Computed values

compound & symmetry & theory & net moment [μB per atom] \\
\hline
Rb2TeBr4 & P4/mmm, #123 & r2SCAN+rVV10 & 0.00 \\